compound & theory & remark & log10 of the upper-bound first-order rate constant (s⁻¹) at 300 °C under 100 Pa of N$_{2}$ \\
\hline
gas-phase reaction MoH2(EtCp)2 → MoH(EtCp)2 + H & a collision-limit estimate on ωB97M(2)//PBE0-D3(BJ) with Lindemann falloff & not checked against measurements & -9.7 \\